Computed values

compound; case; functional; remark; result
Ga-Zn-O in the amorphous phase (Ga:Zn at. ratio 5:1); "Ga atom (bonded to 4 O; 3.86 Å from the defect) at interstitial H (charge +1; as a hydroxyl; nearest metals Ga at 2.3 Å, Ga at 2.4 Å, Ga at 2.5 Å, Ga at 2.6 Å and Ga at 3.4 Å)"; r2SCAN; "such values missed their lab check; a learned potential made the glass; includes a lasting rearrangement of the glass"; "NQCC C_Q for Ga-71 21.5 MHz; η (EFG) 0.19"
Ga-Zn-O in the amorphous phase (Ga:Zn at. ratio 2:1); "Ga atom (with a share of the trapped electrons; neighbours O at 1.85 and 1.95 Å; nearest metal Zn at 2.43 Å; 3.57 Å from the defect) at interstitial H (charge -1; as a hydroxyl; nearest metals Ga at 2.4 Å, Zn at 2.4 Å, Zn at 2.5 Å, Ga at 3.0 Å and Ga at 3.4 Å)"; r2SCAN; "such values missed their lab check; a learned potential made the glass; metals trap two of the electrons; includes a lasting rearrangement of the glass"; "NQCC C_Q for Ga-71 45.6 MHz; η (EFG) 0.81"
amorphous Ga₂O₃; "Ga atom (bonded to 5 O; 2.45 Å from the defect) at interstitial H (charge -1; as a hydroxyl; nearest metals Ga at 2.4 Å, Ga at 2.5 Å, Ga at 2.7 Å, Ga at 2.7 Å and Ga at 2.8 Å)"; LAK on r2SCAN geometries; "such values missed their lab check; a learned potential made the glass; metals trap two of the electrons"; NQCC C_Q for Ga-71 -10.3 MHz
In-Ga-O in the amorphous phase (In:Ga at. ratio 1:5); "Ga atom (with a share of the trapped electrons; neighbours O at 1.89, 1.91 and 2.03 Å; nearest metal Ga at 2.44 Å; 2.77 Å from the defect) at interstitial H (charge -1; as a hydroxyl; nearest metals Ga at 2.2 Å, In at 2.6 Å, Ga at 2.8 Å, Ga at 2.8 Å and Ga at 3.1 Å)"; LAK on r2SCAN geometries; "such values missed their lab check; a learned potential made the glass; metals trap two of the electrons, and in HSE06 such forms are almost never as stable as charge +1; includes a lasting rearrangement of the glass"; "NQCC C_Q for Ga-71 29.5 MHz; η (EFG) 0.61"
amorphous In-Ga oxide (In:Ga = 1:2); "Ga atom (bonded to 5 O; 3.89 Å from the defect) at an O vacancy holding one H (charge +1; as H on metal; the missing O was bonded to 1 In and 2 Ga; nearest metals Ga at 1.8 Å, Ga at 1.9 Å, In at 2.1 Å, Ga at 3.0 Å and Ga at 3.3 Å)"; LAK on r2SCAN geometries; "such values missed their lab check; a learned potential made the glass"; NQCC C_Q for Ga-71 9.7 MHz
amorphous 2:3:1 indium-gallium-zinc oxide; "Ga atom (bonded to 5 O; 2.57 Å from the defect) at an O vacancy (charge +2; the missing O was bonded to 2 In and 2 Ga; nearest metals Ga at 2.4 Å, In at 2.5 Å, Ga at 2.6 Å, In at 2.9 Å and In at 3.6 Å)"; HSE06 on r2SCAN geometries; "such values missed their lab check; a learned potential made the glass"; NQCC C_Q for Ga-71 24.1 MHz
Ga-Zn-O in the amorphous phase (Ga:Zn at. ratio 1:5); Ga atom (bonded to 4 O at 1.79 to 1.89 Å), no defects, quench #4; r2SCAN; "such values missed their lab check; a learned potential made the glass"; "NQCC C_Q for Ga-71 -17.1 MHz; η (EFG) 0.73"
amorphous Ga-Zn oxide (Ga:Zn = 1:1); "Ga atom (bonded to 4 O; 3.42 Å from the defect) at an O vacancy holding one H (charge +1; as H on metal; the missing O was bonded to 1 Ga and 2 Zn; nearest metals Zn at 1.7 Å, Zn at 2.0 Å, Ga at 2.9 Å, Ga at 3.0 Å and Ga at 3.4 Å)"; r2SCAN; "such values missed their lab check; a learned potential made the glass"; "NQCC C_Q for Ga-71 9.6 MHz; η (EFG) 0.19"
amorphous 1:3:6 indium-gallium-zinc oxide; "Ga atom (with a share of the trapped electrons; neighbours O at 1.86, 1.90, 1.99 and 2.11 Å; nearest metal In at 2.65 Å; 3.57 Å from the defect) at interstitial H (charge -1; as a hydroxyl; nearest metals Zn at 2.6 Å, Zn at 2.6 Å, Zn at 2.6 Å, Ga at 2.7 Å and Zn at 2.7 Å)"; r2SCAN; "such values missed their lab check; a learned potential made the glass; metals trap two of the electrons, and in HSE06 such forms are almost never as stable as charge +1; includes a lasting rearrangement of the glass"; "NQCC C_Q for Ga-71 10.4 MHz; η (EFG) 0.63"
In-Ga-O in the amorphous phase (In:Ga at. ratio 2:1); "Ga atom (bonded to 4 O; 3.78 Å from the defect) at an O vacancy (charge +2; the missing O was bonded to 4 In; nearest metals In at 2.3 Å, In at 2.4 Å, In at 2.5 Å, In at 2.8 Å and In at 3.0 Å)"; LAK on r2SCAN geometries; "such values missed their lab check; a learned potential made the glass"; NQCC C_Q for Ga-71 -9.7 MHz
amorphous InGaZnO₄; "Ga atom (bonded to 4 O; 3.90 Å from the defect) at an O vacancy holding one H (charge -1; as H on metal; the missing O was bonded to 2 Ga and 1 Zn; nearest metals Ga at 1.5 Å, Ga at 1.5 Å, Zn at 2.0 Å, Zn at 3.8 Å and In at 3.8 Å)"; HSE06 on r2SCAN geometries; "such values missed their lab check; a learned potential made the glass; metals trap two of the electrons, and in HSE06 such forms are almost never as stable as charge +1"; NQCC C_Q for Ga-71 -8.5 MHz
amorphous 1:4:1 indium-gallium-zinc oxide; "Ga atom (bonded to 4 O; 2.43 Å from the defect) at an O vacancy holding two H (charge +2; as one H on metal and a hydroxyl; the missing O was bonded to 1 In, 1 Ga and 1 Zn; nearest metals Ga at 2.0 Å, In at 2.2 Å, Zn at 2.2 Å, Ga at 3.2 Å and Ga at 3.8 Å)"; LAK on r2SCAN geometries; "such values missed their lab check; a learned potential made the glass; the sign means little, as η is near 1"; NQCC C_Q for Ga-71 -21.9 MHz
amorphous 2:1:1 indium-gallium-zinc oxide; "Ga atom (with a share of the trapped electrons; neighbours O at 1.86, 1.91 and 1.91 Å; nearest metal Ga at 2.41 Å; 1.0 Å from the defect) at an O vacancy with one H 2.2 Å away (charge -1; as H on metal; the missing O was bonded to 1 In and 2 Ga; the metals nearest to the vacant site are Ga at 1.0 Å, Ga at 1.8 Å, In at 2.7 Å, In at 3.0 Å and Zn at 3.4 Å)"; r2SCAN; "such values missed their lab check; a learned potential made the glass; metals trap two of the electrons, and in HSE06 such forms are almost never as stable as charge +1; the sign means little, as η is near 1"; "NQCC C_Q for Ga-71 26.7 MHz; η (EFG) 0.98"
amorphous 1:2:1 indium-gallium-zinc oxide; "Ga atom (bonded to 4 O; 3.48 Å from the defect) at an O vacancy holding one H (charge +1; as H on metal; the missing O was bonded to 1 In and 2 Ga; nearest metals Ga at 1.8 Å, Ga at 2.2 Å, In at 3.3 Å, In at 3.4 Å and Ga at 3.5 Å)"; LAK on r2SCAN geometries; "such values missed their lab check; a learned potential made the glass"; NQCC C_Q for Ga-71 -13.2 MHz
amorphous 1:3:2 indium-gallium-zinc oxide; Ga atom (bonded to 4 O at 1.81 to 1.87 Å) (the lower in coupling of 2 such), no defects, quench #8; HSE06 on r2SCAN geometries; "such values missed their lab check; a learned potential made the glass"; NQCC C_Q for Ga-71 -15.4 MHz
amorphous Ga-Zn oxide (Ga:Zn = 1:2); "Ga atom (bonded to 4 O; to 5 O without the defect; 2.50 Å from the defect) at an O vacancy holding one H (charge +1; as H on metal; the missing O was bonded to 3 Ga; nearest metals Ga at 1.8 Å, Ga at 1.9 Å, Ga at 2.5 Å, Zn at 3.4 Å and Zn at 3.6 Å)"; r2SCAN; "such values missed their lab check; a learned potential made the glass; includes a lasting rearrangement of the glass; the sign means little, as η is near 1"; "NQCC C_Q for Ga-71 -20.0 MHz; η (EFG) 0.99"